{"compound": "monoclinic FeRhS₄", "space_group": "P2₁/c, no. 14", "method": "DFT (r2SCAN)", "density of states within about 0.4 eV of the Fermi energy [states/eV per atom]": 0.634}
{"compound": "trigonal La₃RhPt₂In₃", "space_group": "P31m, no. 157", "method": "r2SCAN+SOC", "density of states within about 0.4 eV of the Fermi energy [states/eV per atom]": 0.673}
{"compound": "orthorhombic Mg₂RuAl", "space_group": "Cmcm, no. 63", "method": "DFT (r2SCAN)", "lattice parameter a [angstrom]": 4.325, "length of lattice vector b [angstrom]": 7.495, "unit-cell parameter c [angstrom]": 8.622, "theoretical density [g/cm^3]": 4.198, "nearest-neighbor distance averaged over all atoms [angstrom]": 2.668, "average distance between Al and its 3 nearest neighbours [angstrom]": 2.498}
{"compound": "rocksalt cadmium(II) oxide", "system": "S_O, site fraction 1/16", "method": "HISS", "density of states within about 0.4 eV of the Fermi energy [states/eV per atom]": 0.000}
{"compound": "(101) tetragonal Ti₃Ni₂ surface", "space_group": "P4/mmm, no. 123", "system": "8.7 Å thick film", "method": "PET-OMat-S (machine-learned potential)", "surface energy [J/m2]": 2.00}
{"compound": "monoclinic WMoS₂Te₂", "space_group": "P2₁/m, no. 11", "system": "Bi_Mo, site fraction 1/4", "method": "SCAN", "remark": "doubtful: it includes the strain energy of another functional's geometry", "substitution energy [eV]": 3.83}
{"compound": "MgZn4Se4Te", "space_group": "Imm2", "method": "r2SCAN+D3(BJ)-ATM", "theoretical bandgap energy [eV]": 1.67}
{"compound": "orthorhombic Ca₂ZrO₄", "space_group": "Pbam, no. 55", "system": "H_O (5-fold site), site fraction 1/16", "method": "BEEF-vdW", "theoretical largest energy gap near the Fermi level [eV]": 3.471, "theoretical electronic gap between occupied and empty levels [eV]": 0.138}
{"compound": "Ta3V3Pt2", "space_group": "R32", "method": "AM05", "density of states within about 0.4 eV of the Fermi energy [states/eV per atom]": 1.160}
{"compound": "rhombohedral Pt₂Cu", "space_group": "R-3m, no. 166", "method": "BEEF-vdW", "remark": "doubtful: it includes the strain energy of another functional's geometry", "formation enthalpy [eV atom⁻¹]": -0.07}
{"compound": "hexagonal ScGaAlN₃", "space_group": "P6₃mc, no. 186", "system": "C_N (next to 3 Al and 1 Sc), site fraction 1/18", "method": "hybrid DFT (HSE06)", "theoretical electronic gap between occupied and empty levels [eV]": 2.062, "net spin magnetic moment per cell [μ_B]": 1, "largest local magnetic moment (spin contribution) [μ_B]": 0.522}
{"compound": "Li2Sr2AsP", "space_group": "Pmc21", "method": "WC", "atomic volume [Å3/atom]": 22.0}
{"compound": "tetragonal VRu₄Ge₃", "space_group": "I4/mmm, no. 139", "method": "GAM", "density of states within about 0.4 eV of the Fermi energy [states/eV per atom]": 0.547, "spin polarisation in the vicinity of the Fermi level [%]": 57.13, "largest local magnetic moment (spin contribution) [μ_B]": 0.973}
{"compound": "monoclinic Mn₂Ag₂AlS₆", "space_group": "C2/m, no. 12", "method": "DFT-PBEsol", "density of states within about 0.4 eV of the Fermi energy [states/eV per atom]": 0.377, "spin polarisation in the vicinity of the Fermi level [%]": -86.86, "largest local magnetic moment (spin contribution) [μ_B]": 2.382}
{"compound": "Co2Ni3Ru3Ge2Si6", "space_group": "P1", "method": "MACE-MPA-0 (machine-learned potential)", "formation enthalpy [eV atom⁻¹]": -0.48}
{"compound": "tetragonal Hf₂Ru", "space_group": "I4/mmm, no. 139", "method": "LAK", "density of states within about 0.4 eV of the Fermi energy [states/eV per atom]": 0.899}